Computed values

compound & system & method & site spin magnetisation (Voronoi-cell integration) [electrons] \\
\hline
monoclinic hafnia & In$_{\mathrm{Hf}}$-Li$_{\mathrm{i}}$, charge +1, spin 1/2, about C1 symmetry, nucleus: Hf with 7 O at 2.05 to 2.24 Å, 3.56 Å from the atom with the most spin & PBEsol on HSE06 geometries & -0.004 \\
4H-silicon carbide & chlorine-for-carbon substitution complexed with a vanadium-for-silicon substitution, 4H polytype, charge +1, spin 3/2, on the quasi-cubic site of C and the quasi-cubic site of Si, about Cs symmetry, nucleus: Si with 3 C at 1.83 to 1.84 Å, 1 Cl at 2.55 Å and 2 Si at 2.61 to 2.63 Å, 4.05 Å from the atom with the most spin & DD-PBE0 on HSE06 geometries & 0.338 \\